Computed values

a-HfO2 on a-Al2O3, O vacancy (charge +2; 3.1 Å into the amorphous Al2O3 from the interface; nearest its centre are O at 1.2 Å, Al at 1.7 Å and Al at 1.9 Å) in a stack
functional: PBEsol on HSE06 geometries
remark: atoms' shifts narrowly missed their lab check; one small model of the interface; atoms move off their sites; the defect has rebonded away from its first site
defect-induced initial-state O 1s binding-energy shift for one atom 2.7 Å from the defect center (3rd highest value among 3 site types at that distance): 0.34 eV
initial-state O 1s core-electron binding energy shift (ΔCEBE) induced by the defect on one atom lying 2.7 Å from its centre, the 2nd of 3 classes at that radius from highest to lowest value: 0.71 eV
defect-induced chemical shift of the oxygen 1s binding energy (initial state, one atom, highest value among 3 environments at 2.7 Å from the defect centre): 1.02 eV
initial-state O 1s binding energy shift due to the defect, for a single atom 2.8 Å from the defect centre: 0.39 eV
initial-state Al 2p binding energy shift due to the defect, for a single atom 2.9 Å from the defect centre: 0.94 eV
initial-state O 1s binding energy shift due to the defect, for a single atom 3.0 Å from the defect centre: 0.32 eV

GaN(0001)–Al2O3 interface structure, interstitial H (charge +1; 2.1 Å into the amorphous Al2O3 from the interface at the N face (000-1) of GaN; nearest its centre are H at 0.0 Å, O at 1.0 Å and O at 1.6 Å) in a stack
functional: PBEsol on HSE06 geometries
remark: atoms' shifts narrowly missed their lab check; one small model of the interface; the glass has partly ordered; includes a wider rearrangement of the stack
defect-induced initial-state O 1s binding-energy shift for one atom 3.0 Å from the defect center (lower-valued of 2 site types at that distance): 0.39 eV
defect-induced ΔE_B(O 1s) (initial state, one atom 3.0 Å from the defect center, higher of 2 distinct values there): 0.48 eV
defect-induced initial-state O 1s binding-energy shift for one atom 3.1 Å from the defect center (lower-valued of 2 site types at that distance): 0.45 eV
defect-induced ΔE_B(O 1s) (initial state, one atom 3.1 Å from the defect center, higher of 2 distinct values there): 0.57 eV
initial-state Al 2p binding energy shift due to the defect, for a single atom 3.1 Å from the defect centre: 0.61 eV
initial-state O 1s binding energy shift due to the defect, for a single atom 3.2 Å from the defect centre: 0.41 eV

a-Al2O3 on a-InGaZnO4, N on O's site with added H (charge +5; spin moment 1 μB; 3.7 Å into the amorphous InGaZnO4 from the interface; nearest its centre are O at 0.7 Å, H at 1.0 Å and N at 1.0 Å) in a stack
functional: PBEsol on HSE06 geometries
remark: atoms' shifts narrowly missed their lab check; one small model of the interface; includes a wider rearrangement of the stack; an unsure alignment; atoms move off their sites
defect-induced initial-state O 1s binding-energy shift for one atom 3.6 Å from the defect center (lower-valued of 2 site types at that distance): 0.67 eV
defect-induced ΔE_B(O 1s) (initial state, one atom 3.6 Å from the defect center, higher of 2 distinct values there): 0.78 eV
initial-state In 3d binding energy shift due to the defect, for a single atom 3.6 Å from the defect centre: 0.60 eV
initial-state Zn 2p binding energy shift due to the defect, for a single atom 3.6 Å from the defect centre: 0.65 eV
initial-state Ga 2p binding energy shift due to the defect, for a single atom 3.7 Å from the defect centre: 0.71 eV

amorphous Hf0.5Zr0.5O2 on amorphous SiO2, O vacancy (charge +2; 0.3 Å into the amorphous Hf0.5Zr0.5O2 from the interface; nearest its centre are O at 1.5 Å, Zr at 2.0 Å and Si at 2.1 Å) in a stack
functional: PBEsol on HSE06 geometries
remark: atoms' shifts narrowly missed their lab check; one small model of the interface; includes a wider rearrangement of the stack; atoms move off their sites
initial-state O 1s binding energy shift due to the defect, for a single atom 3.4 Å from the defect centre: 0.21 eV
initial-state O 1s binding energy shift due to the defect, for a single atom 3.5 Å from the defect centre: 1.23 eV
initial-state Zr 3d binding energy shift due to the defect, for a single atom 3.6 Å from the defect centre: 0.28 eV
initial-state O 1s binding energy shift due to the defect, for a single atom 3.6 Å from the defect centre: 0.56 eV
initial-state Zr 3d binding energy shift due to the defect, for a single atom 3.8 Å from the defect centre: 0.33 eV

HfO2 on Ge(001), Ge dangling bond (backed by three Ge) with added Cl (charge 0; 0.2 Å into the amorphous HfO2 from the interface; nearest its centre are Cl at 1.1 Å, Ge at 1.1 Å and Ge at 3.0 Å) in a stack
functional: PBEsol on HSE06 geometries
remark: atoms' shifts narrowly missed their lab check; one small model of the interface; includes a wider rearrangement of the stack
initial-state O 1s binding energy shift due to the defect, for a single atom 3.8 Å from the defect centre: 0.04 eV
initial-state Hf 4f binding energy shift due to the defect, for a single atom 3.8 Å from the defect centre: 0.13 eV
initial-state Ge 2p binding energy shift due to the defect, for a single atom 3.8 Å from the defect centre: 0.08 eV
initial-state O 1s binding energy shift due to the defect, for a single atom 3.9 Å from the defect centre: 0.06 eV
defect-induced initial-state O 1s binding-energy shift for one atom 4.0 Å from the defect center (lower-valued of 2 site types at that distance): -0.21 eV
defect-induced ΔE_B(O 1s) (initial state, one atom 4.0 Å from the defect center, higher of 2 distinct values there): 0.22 eV

monoclinic ZrO2(010) sandwiched between TiN(001) electrodes with an excess of 5.5 O atoms/nm², interstitial O (2.5 Å into the monoclinic ZrO2(010) from the electrode's outer plane; nearest its centre are O at 0.0 Å, Ti at 1.7 Å and Zr at 2.3 Å) in a stack
functional: PBEsol on r2SCAN geometries
remark: atoms' shifts narrowly missed their lab check; one small model of the interface; includes a wider rearrangement of the stack; atoms move off their sites
defect-induced chemical shift of the oxygen 1s binding energy (initial state, one atom, highest value among 3 environments at 2.5 Å from the defect centre): 0.02 eV
initial-state N 1s binding energy shift due to the defect, for a single atom 2.8 Å from the defect centre: -0.33 eV
initial-state O 1s binding energy shift due to the defect, for a single atom 2.8 Å from the defect centre: -0.03 eV
defect-induced initial-state O 1s binding-energy shift for one atom 3.0 Å from the defect center (3rd highest value among 3 site types at that distance): -0.18 eV
initial-state O 1s core-electron binding energy shift (ΔCEBE) induced by the defect on one atom lying 3.0 Å from its centre, the 2nd of 3 classes at that radius from highest to lowest value: -0.08 eV
defect-induced chemical shift of the oxygen 1s binding energy (initial state, one atom, highest value among 3 environments at 3.0 Å from the defect centre): 0.26 eV

La-doped HfO2/SiO2 gate stack on Si(001), O vacancy with added F (charge +1; at the SiO2/HfO2 interface nearest the channel's upper face; nearest its centre are F at 0.0 Å, Si at 1.7 Å and O at 2.5 Å) in a stack
functional: PBEsol on HSE06 geometries
remark: atoms' shifts narrowly missed their lab check; one small model of the interface
defect-induced ΔE_B(O 1s) (initial state, one atom 3.7 Å from the defect center, higher of 2 distinct values there): 0.34 eV

W(110)/amorphous HfO2/W(110) with an excess of 6.2 O atoms nm⁻², Al on W's site (in the electrode's outer plane; nearest its centre are Al at 0.0 Å, O at 1.8 Å and W at 2.6 Å) in a stack
functional: PBEsol on r2SCAN geometries
remark: atoms' shifts narrowly missed their lab check; one small model of the interface; the stack has a lower, rebuilt form
initial-state O 1s binding energy shift due to the defect, for a single atom 1.8 Å from the defect centre: -0.50 eV
initial-state W 4f binding energy shift due to the defect, for a single atom 2.6 Å from the defect centre: -0.18 eV
defect-induced initial-state W 4f binding-energy shift for one atom 2.7 Å from the defect center (lower-valued of 2 site types at that distance): -0.24 eV
defect-induced ΔE_B(W 4f) (initial state, one atom 2.7 Å from the defect center, higher of 2 distinct values there): -0.06 eV
defect-induced initial-state W 4f binding-energy shift for one atom 2.8 Å from the defect center (lower-valued of 2 site types at that distance): -0.19 eV
defect-induced ΔE_B(W 4f) (initial state, one atom 2.8 Å from the defect center, higher of 2 distinct values there): -0.04 eV